Simulation summary

When Ga5In2PSb6 (space group R3m, no. 160) (ε_[0001] = +2.4%, uniaxial) is calculated with DFT-r2SCAN, the mean transverse strain ε_trans is -0.470 %. We ran r²SCAN+rVV10 on ZnCN2 (space group R-3m) (+1% uniaxial strain along [1-100]) and found that its mean transverse strain ε_trans is -0.247 %. We ran DFT-r2SCAN on AlNb2C MAX phase (ε_[11-20] = +1.2%, uniaxial) and found that its mean transverse strain ε_trans is -0.295 %. When 1T-palladium diselenide (ε_[1-100] = -1%, uniaxial) is calculated with DFT-r2SCAN, the mean transverse strain ε_trans is 0.447 %. When NbTaCN (space group R-3m, no. 166) (ε_[0001] = +2.4%, uniaxial) is calculated with DFT-r2SCAN, the mean transverse strain ε_trans is -0.621 %. When Cr2Sr3O8 (space group R-3m, no. 166) (ε_[0001] = +1.5%, uniaxial) is calculated with DFT-r2SCAN, the mean transverse strain ε_trans is -0.529 %. We ran DFT-r2SCAN on calcite-type nickel carbonate (ε_[1-100] = +2%, uniaxial) (remark: not the ground state) and found that its mean transverse strain ε_trans is -0.603 %. When Mo3Ni2O8 (space group P63mc, no. 186) (ε_[0001] = +1%, uniaxial) is calculated with DFT-r2SCAN (remark: doubtful: a label or description may not fit the structure that was computed), the mean transverse strain ε_trans is -0.237 %. When B6PBi3Sb2 (space group P3m1) (+0.8% uniaxial strain along [1-100]) is calculated with DFT-r2SCAN, the mean transverse strain ε_trans is -0.136 %. When chalcopyrite cadmium silicon arsenide (ε_[001] = -2%, uniaxial) is calculated with DFT-HSE06, the mean transverse strain ε_trans is 0.715 %. We ran DFT-r2SCAN on Pd6YSb (space group P4/mmm, no. 123) (ε_[001] = -1.2%, uniaxial) and found that its mean transverse strain ε_trans is 0.467 %. When Fe2YGeP (space group I4mm, no. 107) (ε_[110] = -2.4%, uniaxial) is calculated with DFT-r2SCAN, the mean transverse strain ε_trans is 0.645 %.